## KGeON (space group #29)
DFT (r2SCAN) results
shortest Ge–O distance: 1.74 Å
shortest Ge–N distance: 1.85 Å
shortest K–O distance: 2.67 Å

## Sr2GeSe2S2 (space group #40)
r2SCAN+rVV10 results
shortest Ge–S distance: 2.22 Å
shortest Ge–Se distance: 2.36 Å
shortest Sr–S distance: 2.87 Å

## SrB2S4 (space group #14)
DFT (r2SCAN) results
shortest B–S distance: 1.88 Å
shortest Sr–S distance: 2.97 Å

## langasite Ba3Fe3NbSi2O14
r2SCAN+U results
shortest Si–O distance: 1.60 Å
shortest Fe–O distance: 1.87 Å
shortest Nb–O distance: 1.99 Å
shortest Ba–O distance: 2.68 Å

## KCa4(BO3)3 (space group Ama2)
DFT (r2SCAN) results
shortest B–O distance: 1.36 Å
shortest Ca–O distance: 2.36 Å
shortest K–O distance: 2.73 Å

## thortveitite-type cadmium pyroarsenate
DFT (r2SCAN) results
shortest As–O distance: 1.67 Å
shortest Cd–O distance: 2.24 Å

## grattarolaite (Fe3O3(PO4))
r2SCAN+U results
shortest P–O distance: 1.52 Å
shortest Fe–O distance: 1.88 Å

## beta-lithium stannate
DFT (r2SCAN) results
shortest Sn–O distance: 2.07 Å
shortest Li–O distance: 2.11 Å

## Sr2MnTiO6 (space group #225)
r2SCAN+U results
shortest Mn–O distance: 1.90 Å
shortest Ti–O distance: 1.95 Å
shortest Sr–O distance: 2.72 Å

## CsHgBr3 (space group #152)
r2SCAN+rVV10 results
shortest Hg–Br distance: 2.54 Å
shortest Cs–Br distance: 3.70 Å

## LiBa2Fe2N3 (space group #15)
DFT (r2SCAN) results
shortest Fe–N distance: 1.86 Å
shortest Li–N distance: 1.98 Å
shortest Ba–N distance: 2.72 Å

## Ba3YRhO6 (space group #167)
DFT (r2SCAN) results
shortest Rh–O distance: 2.11 Å
shortest Y–O distance: 2.28 Å
shortest Ba–O distance: 2.67 Å

## ZrS (zirconium monosulfide) (space group #129)
DFT (r2SCAN) results
shortest Zr–S distance: 2.62 Å

## CuCrF6 (space group #148)
r2SCAN+U results
shortest Cr–F distance: 1.88 Å
shortest Cu–F distance: 1.91 Å

## Bi4SnS7 (space group P-3m1)
r2SCAN+rVV10 results
shortest Bi–S distance: 2.72 Å
shortest Sn–S distance: 2.88 Å

## LaAsTe (space group #62)
r2SCAN+rVV10 results
shortest As–As distance: 2.63 Å
shortest La–As distance: 3.13 Å
shortest La–Te distance: 3.24 Å

## In4SnS8 (stannum indium sulfide) (space group #160)
DFT (r2SCAN) results
shortest In–S distance: 2.47 Å
shortest Sn–S distance: 2.50 Å

## palmierite-type strontium orthovanadate
DFT (r2SCAN) results
shortest V–O distance: 1.69 Å
shortest Sr–O distance: 2.41 Å

## Sc2S3 (scandium sesquisulfide) (space group #2)
DFT (r2SCAN) results
shortest Sc–S distance: 2.54 Å

## NaO3 (sodium ozonide) (space group #44)
DFT (r2SCAN) results
shortest O–O distance: 1.34 Å
shortest Na–O distance: 2.40 Å

## Ag6IrF12 (space group R-3)
DFT (r2SCAN) results
shortest Ir–F distance: 1.94 Å
shortest Ag–F distance: 2.18 Å

## Ba3Bi2O6 (space group I4/mmm)
DFT (r2SCAN) results
shortest Bi–O distance: 2.09 Å
shortest Ba–O distance: 2.51 Å

## Ag3TaTe2Se2 (space group Cmm2)
r2SCAN+rVV10 results
shortest Ta–Se distance: 2.45 Å
shortest Ag–Se distance: 2.61 Å
shortest Ag–Te distance: 2.71 Å

## Cd2P3Cl (space group #15)
DFT (r2SCAN) results
shortest P–P distance: 2.19 Å
shortest Cd–P distance: 2.54 Å
shortest Cd–Cl distance: 2.72 Å